{"compound": "RaSr2Hg6As6", "space_group": "P-31m", "method": "SCAN", "remark": "doubtful", "density of states within about 0.4 eV of the Fermi energy [states/eV per atom]": 0.100}
{"compound": "CoPtFe6", "space_group": "P-6m2", "method": "DFT-PBEsol", "remark": "not the ground state", "density of states within about 0.2 eV of the Fermi energy [states/eV per atom]": 1.280, "spin polarisation in the vicinity of the Fermi level [%]": -65.58, "maximum spin magnetic moment on a single atom [μ_B]": 2.643}
{"compound": "Ga4Al2PSb5", "space_group": "R3", "system": "-3% biaxial strain in the (10-10) plane", "method": "hybrid DFT (HSE06)", "c [Å]": 20.39, "D_calc [g/cc]": 5.120, "mean distance to the closest neighbouring atom [Å]": 2.505, "shortest Sb nearest-neighbour distance [Å]": 2.579, "longest Sb bond length in the first coordination shell [Å]": 2.681, "lattice strain perpendicular to the (10-10) planes [%]": 1.926}
{"compound": "Cu3IrGa8", "space_group": "Pm-3m", "method": "DFT-PBEsol", "Hill shear modulus [GPa]": 31.19, "Hill Young's modulus EH [GPa]": 84.79, "C11 [GPa]": 128.6, "C12 [GPa]": 86.13, "C44 [GPa]": 40.37, "Voigt-Reuss-Hill Poisson ratio ν_VRH": 0.359}
{"compound": "BaSiH6", "space_group": "Fm-3m", "method": "DFT (r2SCAN)", "volume [A^3/atom]": 17.3}
{"compound": "CaCoNi3O8", "space_group": "R-3m", "method": "DFT-PBEsol", "lattice parameter a [Å]": 5.600, "c [Å]": 16.23, "D_calc [g/cc]": 4.554, "mean distance to the closest neighbouring atom [Å]": 1.913}
{"compound": "CsYbO2", "space_group": "R-3m", "method": "HSE06+BSE", "BSE refractive index at 589 nm": 2.027}
{"compound": "C10H10O4S2", "space_group": "P-1", "system": "6 GPa", "method": "r2SCAN+D3(BJ)", "theoretical min. direct gap [eV]": 3.139}
{"compound": "ZnAlSbS", "space_group": "R3m", "system": "at the lattice parameters of CdAlSbS", "method": "hybrid DFT (HSE06)", "theoretical band gap [eV]": 0.57}
{"compound": "Ba5Hf4O13", "space_group": "I4/mmm", "system": "-2% uniaxial strain along [001]", "method": "DFT (r2SCAN)", "CBM effective mass [m₀]": 0.51}
{"compound": "VMo3", "space_group": "Fm-3m", "system": "5 GPa", "method": "DFT-PBEsol", "C44 [GPa]": 96.61, "Voigt-Reuss-Hill Poisson ratio ν_VRH": 0.316, "aggregate compressional wave velocity VP [km/s]": 6.731, "transverse sound velocity vt of the polycrystalline aggregate [km/s]": 3.489, "θD from the mean sound velocity [K]": 477.6}
{"compound": "C6HBr2N3O6", "space_group": "C2", "system": "4.5 GPa", "method": "HSE06+D3(BJ)", "remark": "without LO-TO splitting", "maximum zone-center phonon frequency (no LO-TO splitting) [1/cm]": 3298}
{"compound": "PbCd4S5", "space_group": "R3m", "method": "PET-OMat-S (machine-learned potential)", "volume [A^3/atom]": 27.9}
{"compound": "Ru2Co8Ni", "space_group": "C2/m", "method": "DFT-PBEsol", "E_f [eV/atom]": 0.11}
{"compound": "Ca2TaIr4Si3", "space_group": "P-4m2", "method": "SevenNet-0 (machine-learned potential)", "Hill shear modulus [GPa]": 37.58, "Hill Young's modulus EH [GPa]": 104.8, "C11 [GPa]": 200.3, "C12 [GPa]": 146.3, "C13 [GPa]": 142.1, "C33 [GPa]": 237.7}
{"compound": "W2VSnS8", "space_group": "Imm2", "system": "-2.25% biaxial strain in the (010) plane, other dimensions held", "method": "r2SCAN+D3(BJ)", "theoretical band gap [eV]": 0.00}
{"compound": "Mg2Cd3ZnO6", "space_group": "P2/m", "method": "DFT (r2SCAN)", "lattice parameter a [Å]": 5.595, "b-axis length [Å]": 3.188, "c [Å]": 8.008, "D_calc [g/cc]": 6.364, "mean distance to the closest neighbouring atom [Å]": 2.106, "lattice angle β of the conventional cell [deg]": 90.89}
{"compound": "A15 Nb3Al", "space_group": "Pm-3n", "method": "PBEsol+DMFT", "largest lasting magnetic moment of any d shell in the paramagnetic regime [μ_B]": 0.195, "largest instantaneous d-shell moment m_inst [μ_B]": 1.744, "quasiparticle mass enhancement": 1.135}
{"compound": "SbGaO3", "space_group": "Pm-3m", "method": "DFT-PBEsol", "K0 [GPa]": 191}
{"compound": "Pb2GeS4", "space_group": "P21/m", "method": "MACE-MPA-0 (machine-learned potential)", "E_f [eV/atom]": -0.45}
{"compound": "Na3Mn2BiO6", "space_group": "C2", "system": "+0.75% biaxial strain in the (001) plane", "method": "DD-r2SCANH", "total magnetic moment per atom [μB/atom]": 0.00}
{"compound": "AgInTe2", "space_group": "I-42d", "system": "at 1 GPa", "method": "HSE12", "theoretical min. direct gap [eV]": 1.308, "lab value": "AgInTe2 (I-42d) at ambient pressure: smallest direct gap = 1.12 eV (300 K, absorption)"}
{"compound": "Zr2Ag2Mg3Sn", "space_group": "Fmmm", "method": "DFT-PBEsol", "K0 [GPa]": 82}
{"compound": "Ta3Ti3Ir2", "space_group": "R32", "method": "MACE-MPA-0 (machine-learned potential)", "remark": "without LO-TO splitting", "maximum zone-center phonon frequency (no LO-TO splitting) [1/cm]": 267}
{"compound": "ScInSe2O8", "space_group": "P-3m1", "method": "MACE-MPA-0 (machine-learned potential)", "lowest zone-center optical phonon frequency (negative if imaginary) [1/cm]": -74.50}
{"compound": "Ti2W2N3", "space_group": "I4/mmm", "method": "SOGGA", "density of states within about 0.2 eV of the Fermi energy [states/eV per atom]": 0.344}
{"compound": "WSBr4", "space_group": "P-1", "system": "1 GPa", "method": "rev-vdW-DF2", "remark": "doubtful", "harmonic average of the effective mass of holes over crystal directions [m₀]": 1.326}
{"compound": "TiNiCu2", "space_group": "P21/m", "system": "biaxial ε∥ = +0.5%, (001) plane", "method": "DFT-PBEsol", "density of states within about 0.2 eV of the Fermi energy [states/eV per atom]": 0.681, "E_strain [meV per atom]": 0.529, "direction-averaged in-plane stress σip (positive for tension) [GPa]": 1.427}
{"compound": "HfSiSe", "space_group": "P4/nmm", "system": "biaxial ε∥ = +2%, (100) plane", "method": "DFT (r2SCAN)", "lowest zone-center optical phonon frequency (negative if imaginary) [1/cm]": 87.48}
{"compound": "Cu2STe", "space_group": "R3m", "system": "at 1.5 GPa", "method": "DFT-PBEsol", "volume [A^3/atom]": 19.7}
{"compound": "K2TlBr3", "space_group": "Immm", "method": "PET-OMat-S (machine-learned potential)", "volume [A^3/atom]": 38.1}
{"compound": "Sn5Si3Ge2", "space_group": "Cm", "method": "DFT-PBEsol", "density of states within about 0.2 eV of the Fermi energy [states/eV per atom]": 0.069}